Simulation summary

Q: What does vdW-DF give for KLiBi2O6 [R32] (remark: doubtful: the cell and its end members may not have kept one structure)?
A: The mixing energy relative to LiBiO₃ and KBiO₃ in the R3̄c structure is 68.55 meV per atom.